Formula & Case & Method & Remark & M$_{tot}$ (q = +1) [Bohr magnetons] \\
\hline
magnesium oxide & nearest-neighbor V$_\text{Mg}$–V$_\text{Mg}$ pair & DFT-HSE06 & the host may rearrange around v_Mg–v_Mg(+1); a lower state of v_Mg–v_Mg(+1) may be missing & 3 \\